DFT-HSE06 gives vacant O site in amorphous In–Zn oxide (In:Zn = 2:1) (6 sites averaged, 3 In and 1 Zn around the O site) (remark: a learned potential made the glass; not checked against measurements) a lowest one-hop vacancy diffusion barrier, q = +2 of 0.61 eV.

DFT-HSE06 predicts that an O vacancy occupied by a single H atom in amorphous In-Ga-Zn-O (In:Ga:Zn = 1:1:4) (averaged across sites) (remark: a learned potential made the glass; not checked against measurements; in r2SCAN it would probably ionise first at some sites) has a lowest elementary-step barrier for H leaving a metal to become a hydroxyl, charge +1 of 1.37 eV and a lowest single-jump barrier, M–H → M′–H, charge +1 of 1.83 eV.

DD-PBE0 gives interstitial H2 in amorphous Ga-Zn-O (Ga:Zn = 1:2) (averaged over void-adjacent sites) (remark: a learned potential made the glass; not checked against measurements) a lowest single-hop Ea (H2 → metal–H + OH, q = 0) of 0.47 eV and a lowest single-hop diffusion barrier for H2 (q = 0) of 0.85 eV.

DFT-HSE06 gives interstitial H in amorphous In-Ga oxide (In:Ga = 1:5) (mean over sites) (remark: a learned potential made the glass; not checked against measurements; a larger cell would probably lower r2SCAN's barrier at some sites) a lowest elementary-step barrier for H leaving a metal to become a hydroxyl, charge -1 of 1.25 eV.

HISS gives a-Ga-Zn-O (Ga:Zn = 1:1) containing an H_i defect (averaged across sites) (remark: a learned potential made the glass; not checked against measurements) a smallest single-jump barrier for the proton to move to another O, charge +1 of 0.83 eV.

DFT-r2SCAN predicts that interstitial H in a non-crystalline In-Ga-Zn mixed oxide (In:Ga:Zn = 5:1:3 by moles of metal) (averaged across sites) (remark: a learned potential made the glass; not checked against measurements) has a smallest single-jump barrier for the proton to move to another O, charge +1 of 0.71 eV.

DFT-HSE06 gives interstitial H in amorphous In-Zn oxide (In:Zn = 5:1) (mean over 4 sites with 1 In + 1 Zn around the site) (remark: a learned potential made the glass; not checked against measurements; in r2SCAN it would probably ionise first at some sites; a larger cell would probably lower r2SCAN's barrier at some sites) a lowest single-jump barrier, M–H → M′–H, charge -1 of 0.63 eV.

DD-PBE0 gives two H trapped at one O vacancy in amorphous Ga–Zn–O with an Ga:Zn cation ratio of 2:1 (averaged across sites) (remark: a learned potential made the glass; not checked against measurements) a lowest single-jump barrier, M–H → M′–H, charge 0 of 0.87 eV, a minimum single-hop activation energy for 2 M–H → H2 (q = 0) of 1.48 eV and a lowest single-step barrier from two metal-bound H atoms to one metal-bound H and a hydroxyl in charge state 0 of 1.87 eV.

HISS predicts that interstitial H in amorphous In2O3 (mean over sites) (remark: a learned potential made the glass; not checked against measurements; in r2SCAN it would probably ionise first at some sites; a larger cell would probably lower r2SCAN's barrier at some sites) has a lowest single-jump barrier, M–H → M′–H, charge -1 of 0.83 eV.

DFT-HSE06 gives a-Ga-Zn-O (Ga:Zn = 5:1) containing an H_i defect (averaged over 11 sites with Ga1Zn1 surroundings) (remark: a learned potential made the glass; not checked against measurements) a lowest single-jump barrier, M–H → M′–H, charge -1 of 0.87 eV.

DFT-HSE06 predicts that H_i in low-density a-InGaZnO4 (ρ = 4.75 g/cm³) (averaged across sites) (remark: a learned potential made the glass; not checked against measurements) has a smallest single-jump barrier for the proton to move to another O, charge +1 of 0.77 eV.

DFT-HSE06 gives an O vacancy in amorphous In-Ga-Zn oxide (In:Ga:Zn = 1:3:2) (mean over 3 sites with 2 In + 1 Ga + 1 Zn around the O site) (remark: a learned potential made the glass; not checked against measurements) a lowest one-hop vacancy diffusion barrier, q = +2 of 0.65 eV.